Computed values

| formula | symmetry | system | functional | volume [Å³ per atom] |
|---|---|---|---|---|
| La2ZnPdO6 | R-3 | - | r2SCAN | 12.4 |
| C3IN | P21/m | at 6 GPa | LDA | 15.0 |
| trigonal Pb$_4$Ge$_3$Sn | P3m1, trigonal | - | PBEsol | 33.0 |
| CdI2-type HfS$_2$ | - | - | PET-MAD-S 1.6+D3(BJ) (machine-learned potential) | 22.4 |
| monoclinic In$_2$AlMgSr$_2$ | Cm, monoclinic | under uniaxial strain of +2.25% in the [010] direction | MS-PBEl | 29.8 |
| tetragonal FeCoScGe$_2$ | I-4m2, tetragonal | (001) in-plane biaxial strain of -1.5% | LDA | 13.9 |
| trigonal Pt$_2$Mo$_2$Se$_7$Te | P3m1, trigonal | - | rVV10 | 22.9 |
| tetragonal Fe$_6$WMoSi$_4$ | I4/mmm, tetragonal | - | rev-vdW-DF2 | 11.2 |
| MgMn3SeTe3 | C2 | - | AM05 | 29.0 |
| tetragonal RhSrGe$_3$ | I4mm, tetragonal | under 7.5 GPa pressure | SevenNet-0 (machine-learned potential) | 19.1 |
| LaOs2Si2 | I4/mmm | - | PBEsol | 17.5 |
| In4P3Sb | P3m1 | - | PBEsol | 27.5 |